Calculated properties

compound & method & remark & log10 of the backward rate constant in s⁻¹ (300 °C, per site at unit coverages) \\
\hline
the reaction SiH2Cl* → SiH2* + Cl* on Mo(111) & harmonic transition-state theory on rev-vdW-DF2 & this method missed its lab check on barriers; no saddle was found on the path & 6.1 \\
CH$_{3}$C(a) → CH$_{3}$(a) + C(a) on the Si-terminated (111) face of the C54 polymorph of TiSi$_{2}$ & harmonic transition-state theory on rev-vdW-DF2 & this method missed its lab check on barriers; the surface itself rearranges & 1.5 \\
reaction IrCp(CO)2* + O* → Ir(cyclo[CCHCHCHCH])(CO)2* + OH* on Ir(211) & harmonic transition-state theory on RPBE//rev-vdW-DF2 & - & -12.2 \\
CNH$_{2}$* dissociation to CNH* and H* on the Mo/N termination of β-Mo$_{2}$N(001) & harmonic transition-state theory on optB88-vdW//rev-vdW-DF2 & the same calculation in rev-vdW-DF2 missed its lab check on barriers; the program warned about an electronic state & 1.4 \\